Simulation summary

r2SCAN meta-GGA gives Nb2WVC4 (Cm) an average distance from the V site to its 6 nearest neighbors of 2.184 Å.